| Formula | System | Functional | Remark | EA [eV] |
|---|---|---|---|---|
| Mo1 Se1 Te1 | freestanding sheet, two layers, turned 180°, Se over Mo | DFT-HSE06 | doubtful | 3.33 |
| In1 Te1 | freestanding sheet, two layers, turned 180°, Te over In | r2SCAN+rVV10 | - | 4.06 |